First-principles data

Formula	Space group	System	Method	Remark	Surface energy γ [J m-2]
trigonal Li2ZnSi3 (11-20) surface	P3m1	slab thickness = 8.1 Å	optB86b-vdW	doubtful: it includes the strain energy of another functional's geometry	0.95
tetragonal ordered NaBr0.5Cl0.5 (110) surface	P4/mmm	slab thickness = 11.5 Å	PBE+D3	doubtful: it includes the strain energy of another functional's geometry	0.29
orthorhombic PtNiGeSi (100) surface	Pmn21	slab thickness = 5.3 Å	GGA-PBEsol	-	1.70
trigonal TiW2 (11-20) surface	P-3m1	slab thickness = 4.4 Å	EAM (force field)	-	2.03
arsenopyrite-type RuSbS (001) surface	-	slab thickness = 5.7 Å	GGA-PBEsol	-	1.13
hcp elemental ruthenium (10-10) surface	P63/mmc	slab thickness = 7.1 Å	LDA	doubtful: it includes the strain energy of another functional's geometry	3.51
HgZn2SeTe2	Imm2	(100) surface, 8.6 Å film	GGA-PBEsol	-	0.26
hexagonal LiCaP (10-10) surface	P-62m	slab thickness = 6.0 Å	r²SCAN	doubtful: it includes the strain energy of another functional's geometry	1.13